Calculated properties

Crystal	Space group	Case	Method	Result
Ge₂SbP₃	No. 62	temperature: 300, bands: hse06, carriers: holes, doping: 19	strained cells' levels (r2SCAN, without spin-orbit coupling)	hole deformation potential 2.5 eV
MoSeS	No. 186	temperature: 300, bands: hse06, carriers: holes, doping: 19	strained cells' levels (r2SCAN, without spin-orbit coupling)	hole deformation potential 4.1 eV
YP₅	No. 11	temperature: 300, bands: hse06, carriers: holes, doping: 19	strained cells' levels (r2SCAN, without spin-orbit coupling)	hole deformation potential 1.0 eV
RbAuS	No. 63	temperature: 300, bands: hse06, carriers: holes, doping: 19	strained cells' levels (r2SCAN, without spin-orbit coupling)	hole deformation potential 0.9 eV
NaSbTe2	R-3m	temperature: 600, carriers: holes, doping: 19	DFT-r2SCAN	hole deformation potential 2.2 eV; electronic relative permittivity ε_el provided to AMSET 14.1
Li₂CoRhS₄	No. 164	temperature: 300, bands: hse06, carriers: holes, doping: 19	strained cells' levels (r2SCAN, without spin-orbit coupling)	hole deformation potential 0.7 eV
GaPN₂	No. 9	-	strained cells' levels (r2SCAN, without spin-orbit coupling)	hole deformation potential 2.0 eV
GeSiSbP3	Pnma	temperature: 300, bands: hse06, carriers: holes, doping: 19	strained cells' levels (r2SCAN, without spin-orbit coupling)	hole deformation potential 2.6 eV
RbMgH3	Pm-3m	temperature: 300, carriers: holes, doping: 19	DFT-r2SCAN	hole deformation potential 0.6 eV; electronic relative permittivity ε_el provided to AMSET 3.4; AMSET input static dielectric constant ε_0 8.9; effective polar phonon energy 122 meV; longitudinal elastic constant supplied to AMSET 81 GPa
CsNbCl₆	No. 148	temperature: 300, bands: hse06, carriers: holes, doping: 19	strained cells' levels (r2SCAN, without spin-orbit coupling)	hole deformation potential 0.4 eV
K₂PbO₂	No. 2	-	strained cells' levels (r2SCAN, without spin-orbit coupling)	hole deformation potential 1.4 eV
YHSe	No. 194	temperature: 300, carriers: holes, doping: 19	DFT-r2SCAN	hole deformation potential 1.1 eV; electronic relative permittivity ε_el provided to AMSET 7.6; AMSET input static dielectric constant ε_0 15.4; effective polar phonon energy 38 meV; longitudinal elastic constant supplied to AMSET 175 GPa
NaLiS	No. 129	temperature: 300, bands: hse06, carriers: holes, doping: 19	strained cells' levels (r2SCAN, without spin-orbit coupling)	hole deformation potential 2.6 eV
K₂Si₄O₉	No. 176	temperature: 300, bands: hse06, carriers: holes, doping: 19	strained cells' levels (r2SCAN, without spin-orbit coupling)	hole deformation potential 1.7 eV
Cs₃Bi₂Br₉	No. 164	temperature: 300, bands: hse06, carriers: holes, doping: 19	strained cells' levels (r2SCAN, without spin-orbit coupling)	hole deformation potential 1.5 eV
KTaN₂	No. 122	temperature: 300, bands: hse06, carriers: holes, doping: 19	strained cells' levels (r2SCAN, without spin-orbit coupling)	hole deformation potential 3.1 eV
NaLiCo₂S₄	No. 164	temperature: 300, bands: hse06, carriers: holes, doping: 19	strained cells' levels (r2SCAN, without spin-orbit coupling)	hole deformation potential 0.9 eV
NaScS₂	No. 194	temperature: 300, bands: hse06, carriers: holes, doping: 19	strained cells' levels (r2SCAN, without spin-orbit coupling)	hole deformation potential 2.8 eV
BeO	No. 55	temperature: 300, bands: hse06, carriers: holes, doping: 19	strained cells' levels (r2SCAN, without spin-orbit coupling)	hole deformation potential 2.8 eV
LiCoSeS	P3m1	temperature: 300, bands: hse06, carriers: holes, doping: 19	strained cells' levels (r2SCAN, without spin-orbit coupling)	hole deformation potential 1.4 eV
ZnBe4S5	P21	-	strained cells' levels (r2SCAN, without spin-orbit coupling)	hole deformation potential 2.3 eV
CaO	No. 194	temperature: 300, bands: hse06, carriers: holes, doping: 19	strained cells' levels (r2SCAN, without spin-orbit coupling)	hole deformation potential 2.9 eV
CuBSeS	No. 9	temperature: 300, bands: hse06, carriers: holes, doping: 19	strained cells' levels (r2SCAN, without spin-orbit coupling)	hole deformation potential 1.7 eV
La₂SbH₃	No. 164	temperature: 300, bands: hse06, carriers: holes, doping: 19	strained cells' levels (r2SCAN, without spin-orbit coupling)	hole deformation potential 3.4 eV
YBiBr6	R3	temperature: 300, bands: hse06, carriers: holes, doping: 19	strained cells' levels (r2SCAN, without spin-orbit coupling)	hole deformation potential 1.0 eV
CuGaSeS	No. 24	-	strained cells' levels (r2SCAN, without spin-orbit coupling)	hole deformation potential 1.8 eV
Li2Rh2Se3S	P3m1	temperature: 300, bands: hse06, carriers: holes, doping: 19	strained cells' levels (r2SCAN, without spin-orbit coupling)	hole deformation potential 0.7 eV
CaAl₂Se₄	No. 166	temperature: 300, bands: hse06, carriers: holes, doping: 19	strained cells' levels (r2SCAN, without spin-orbit coupling)	hole deformation potential 2.0 eV
CsCuO₂	No. 63	-	strained cells' levels (r2SCAN, without spin-orbit coupling)	hole deformation potential 1.2 eV
Li₂MgH₄	No. 65	temperature: 600, bands: hse06, carriers: holes, doping: 21	strained cells' levels (r2SCAN, without spin-orbit coupling)	hole deformation potential 1.8 eV
CuZn₂AlS₄	No. 121	temperature: 300, bands: hse06, carriers: holes, doping: 19	strained cells' levels (r2SCAN, without spin-orbit coupling)	hole deformation potential 0.6 eV
CuSiPS	No. 29	temperature: 300, bands: hse06, carriers: holes, doping: 19	strained cells' levels (r2SCAN, without spin-orbit coupling)	hole deformation potential 1.4 eV